According to BEEF-vdW, the (010) surface of La3In2Ga2 (C2/m) (6.2 Å film) (remark: doubtful: it includes the strain energy of another functional's geometry) has a specific surface energy of 0.9 J/m^2.

According to r2SCAN, a (010) slab of As2Ga3InN2 (Cm, #8) (9.0 Å thick film) has a specific surface energy of -0.2 J/m^2.

According to SOGGA, a (100) slab of In4SbTe3 (I4/mmm, #139) (12.3 Å thick film) (remark: doubtful: it includes the strain energy of another functional's geometry) has a specific surface energy of 0.3 J/m^2.

According to HSEsol+SOC, a (100) slab of Cd2S3Se2Zn3 (Imm2, #44) (4.0 Å thick film) (remark: doubtful: it includes the strain energy of another functional's geometry) has a specific surface energy of 0.4 J/m^2.

According to r2SCAN+rVV10, a (11-20) slab of CoNi2Pt2Si4 (P3m1, #156) (3.9 Å thick film) has a specific surface energy of 1.8 J/m^2.

At the HISS level, a (110) slab of Pd2SrZr (P4/mmm, #123) (9.6 Å thick film) (remark: doubtful: it includes the strain energy of another functional's geometry) shows a specific surface energy of 0.8 J/m^2.

At the rev-vdW-DF2 level, a (100) slab of Ca5SrZn6 (Cmmm, #65) (7.8 Å thick film) (remark: doubtful: it includes the strain energy of another functional's geometry) shows a specific surface energy of 0.8 J/m^2.

According to r2SCAN, a (001) slab of Al3LaO6 (C2/c, #15) (10.9 Å thick film) has a specific surface energy of 1.7 J/m^2.

According to r2SCAN+SOC, a (100) slab of ClLaSe (Pnma, #62) (15.0 Å thick film) (remark: doubtful: it includes the strain energy of another functional's geometry) has a specific surface energy of 0.7 J/m^2.

According to HSE06, the (100) surface of Hf2Co2Au (P4/mbm) (6.9 Å film) (remark: doubtful: it includes the strain energy of another functional's geometry) has a specific surface energy of 2.1 J/m^2.

At the MACE-MPA-0 (machine-learned potential) level, a (100) slab of AgHfNb (P4/nmm, #129) (8.5 Å thick film) shows a specific surface energy of 1.7 J/m^2.

At the PBEsol+D3(BJ) level, a (100) slab of MgSSe2Zn2 (Imm2, #44) (9.9 Å thick film) (remark: doubtful: it includes the strain energy of another functional's geometry) shows a specific surface energy of 0.7 J/m^2.